Simulation summary

[HISS] O vacancy with added H and F near the interface of HfO2/SiO2 on Si0.75Ge0.25(001) strained to Si, within the amorphous SiO2 network, 0.1 Å beyond interface 1, where the upper (001) surface of Si0.75Ge0.25 joins it (remark: one site in one model; shallow levels aren't counted): stable charge from the valence band maximum to the conduction band minimum of Si0.75Ge0.25 = 0.00 e